Simulation summary

At the HSE level, BaPd(SeO3)2 in C2/c shows a theoretical smallest direct band-gap energy E_g,dir of 3.77 eV. According to r2SCANh, AgAlSnS₄ in P4₃22 has a theoretical smallest direct band-gap energy E_g,dir of 1.91 eV, a theoretical SOC-corrected band gap of 1.89 eV, a density ρ of 4.41 g/cm^3 and a ΔE vs. competing phases of 20 meV/atom. At the r2SCAN+rVV10 level, the CuHgSe₂ (102) surface in I4̄2d shows a workfunction of 5.66 eV. According to r²SCAN, Sc15C19 in P4/mnc has a K_0 of 141 GPa. At the r2SCAN+rVV10 level, stannite Cu₂CdGeSe₄ in I4̄2m shows a mean atomic volume of 22.8 Å³/atom. At the HSE06 fit to orders, Monte Carlo level, CoCN₂ in P6₃/mmc (transition: Néel) shows a Néel temperature from HSE06 energy mapping of 224 K. At the r2SCAN+rVV10 level, the (02-21) surface of Rb4BaI6 in R-3c shows a γ_surf of 0.22 J m-2. According to r²SCAN, TcFe14Co in Cmmm has a shear modulus G of 70 GPa and a Young's modulus of elasticity of 183 GPa. At the r²SCAN level, ZrSb₂ in I4/mcm shows a density ρ of 7.58 g/cm^3, a ΔE vs. competing phases of 32 meV/atom, a cohesive energy of the solid of 4.20 eV/atom and a density of states at the Fermi energy of 0.12 per eV per atom. According to r2SCAN+rVV10, the Cd₂BeTe₃ (010) surface in Cmc2₁ has a γ_surf of 0.38 J m-2. At the r²SCAN level, Mn₂Co₃Ga in Cmmm shows a density ρ of 8.59 g/cm^3, a ΔE vs. competing phases of 44 meV/atom, a cohesive energy of the solid of 4.06 eV/atom and a density of states at the Fermi energy of 0.56 per eV per atom. At the r2SCAN+rVV10 level, the HfBe₂ (101̄2) surface in P6/mmm shows a γ_surf of 2.66 J m-2. At the HSE level, Al₂₇BiP₂₆ in F4̄3m (carriers: holes) shows a hole effective mass along the lightest direction (HSE06, no SOC) of 0.76 mₑ, a maximum directional hole effective mass (HSE06, without spin–orbit coupling) of 0.76 mₑ, an assured HSE06 hole DOS effective mass without spin-orbit coupling of 1.88 mₑ, a N_v*K* for holes (HSE06 without SOC) of 3.9, an assured p-type complexity factor (non-SOC HSE06) of 3.9 and a smallest direct gap between the top valence band and the next lower band near the valence band maximum (HSE06, no spin-orbit coupling) of 0.00 eV. At the the study of adsorption in HSE06 (starting from r2SCAN+rVV10's structures) level, the Ag₂SnTe₂Se (100) surface in Cmc2₁ shows a ΔE_ads(CO) at the HSE06 level of -0.11 eV. According to r²SCAN, dilute-limit O incorporation in Hf₄Zr₃N₈ in C2/m has a N-site substitutional solution enthalpy of O of -3.33 eV, an enthalpy of solution of O substituting for N at the solubility limit of 1.08 eV and a volume change per O atom substituting for N of 0.3 Å^3. At the r2SCAN+U+rVV10 level, InCr(BO₃)₂ in R3̄ (remark: the magnetic order is undecided) shows a magnetic moment of 0.30 μ_B/atom. At the HSE level, HgGe₂O₅ in P1̄ shows a theoretical band gap E_g of 2.66 eV. According to the study of adsorption in HSE06+D4 (starting from r2SCAN+rVV10's structures), the MgZn₂Se₃ (010) surface in Cc has an energy of adsorption of oxygen from D4-corrected HSE06 of 1.85 eV, an energy of adsorption of sulfur from D4-corrected HSE06 of 0.47 eV and a HSE06-D4 adsorption energy of O relative to that of S of 1.382 eV. At the r²SCAN level, the (041) surface of ScZr2Ni in Cmcm (no spin) shows a γ_surf of 1.70 J m-2. At the r²SCAN level, the (111) surface of rock-salt ZrN in Fm-3m shows a γ_surf of 2.60 J m-2. At the r²SCAN level, YNi₃ZnAl in P6̄2m shows a formation energy from the elements of -0.50 eV/atom. At the r²SCAN level, the SmAgSi (112̄1) surface in P6̄2m shows a N₂ adsorption energy ΔE_ads in the molecular state from r2SCAN of -0.38 eV. At the HSE06, with r2SCAN's spin-orbit correction level, Cd₄BeTe₅ in I4̄ (wavelength: 450, thickness: 1000, diameter: 30, bias: 2, gap: HSE06, bands: semilocal) shows a theoretical energy gap of the photodiode's absorbing layer of 1.71 eV. At the RPBE level, the ZrNbC₂ (101̄4) surface in R3̄m (remark: on (10−14), nearest to C and Zr) shows an E_a(H₂O(g) dissociative adsorption, RPBE) of 0.01 eV, a ΔE‡(H₂O* dissociation, RPBE) of 0.40 eV, a RPBE energy of the H₂O dissociation transition state relative to the gas-phase molecule and clean surface of 0.01 eV and a RPBE dissociative adsorption energy of H₂O (adjacent fragments) of -0.59 eV. According to r²SCAN, ScSb15O24 in Pm has a conduction-band density of states effective mass of 3.76 mₑ, a hole DOS mass of 7.07 mₑ, a smallest splitting between the lowest and next conduction bands near the conduction band minimum of 0.28 eV, a lightest principal electron mass of 0.66 mₑ, a m*_e along the heaviest axis of 28.79 mₑ and an energy separation between the CBM and the opposite-spin conduction band edge of 0.00 eV. At the r2SCAN+rVV10 level, SbSiTe₃ in R3̄ shows a mean atomic volume of 32.4 Å³/atom. At the r2SCAN+rVV10 level, In₂AsSe in P3̄m1 (spin-paired calculation) shows a density ρ of 5.47 g/cm^3 and a cohesive energy of the solid of 3.22 eV/atom. According to r²SCAN, Ti₅TaC₃ in C2/m has an average surface energy of the equilibrium crystal shape of 2.14 J m-2, an equilibrium morphology flatness of 1.24, an elongation of the equilibrium crystal habit of 1.02 and an E_form (5 nm NP) of -0.457 eV/atom. At the r²SCAN level, the Bi₂₃TcTe₂₄Se₂₄ (001) surface in Cm shows a γ_surf of 0.22 J m-2. At the a learned potential, on slabs that it relaxed and DFT didn't level, calcite-type NaNO₃ shows a ⟨γ⟩_Wulff (MLIP-relaxed slabs, not DFT-relaxed) of 0.26 J m-2, a fractional contribution of the dominant facet family to the Wulff surface area, using MLFF-relaxed rather than DFT-relaxed slabs of 82 %, a flatness of the Wulff construction from slabs optimized with a machine-learned interatomic potential and not with DFT of 1.41, an elongation of the Wulff construction from slabs optimized with a machine learning interatomic potential but not with DFT of 1 and a Wulff shape sphericity (MLIP-relaxed slabs, no DFT relaxation) of 0.855. At the r²SCAN level, the Sc₅Se₄ (110) surface in I4/m shows a γ_surf of 0.51 J m-2. According to r²SCAN, the (44-1) surface of CaAu6 in C2/c has a workfunction of 4.33 eV.